First-principles data

Task: estimate the r2SCAN+rVV10 result for AgZn₆InTe₈ (P4̄2m).
Answer: net magnetic moment 0.00 μB per atom

Q: What does DFT-r2SCAN give for Ga₃AlN₄ (Cm)?
A: The net magnetic moment is 0.00 μB per atom.

Q: What does BEEF-vdW give for Sr₃Sn₅ (Cmcm)?
A: The net magnetic moment is 0.00 μB per atom.

Task: estimate the r2SCAN+rVV10 result for AgIn15Se16S8 (P1).
Answer: net magnetic moment 0.00 μB per atom

Q: What does DFT-r2SCAN give for ZnHf₃N₂ (P6₃/mmc)?
A: The net magnetic moment is 0.00 μB per atom.

Q: What does DFT-r2SCAN give for Bi₁₂In₃TiO₂₈ (P1) (remark: the magnetic order is undecided)?
A: The net magnetic moment is 0.00 μB per atom.

Q: What does r2SCAN+rVV10 give for CsTl₃Bi₂ (Cmmm)?
A: The net magnetic moment is 0.00 μB per atom.

Q: What does r2SCANh give for LaSc₂₄In₇S₄₈ (R3)?
A: The net magnetic moment is 0.00 μB per atom.